Simulation summary

Y2IrPd3 [R-3m], at 8 GPa; DFT-PBEsol; density of states within about 0.2 eV of the Fermi energy 0.732 states/eV per atom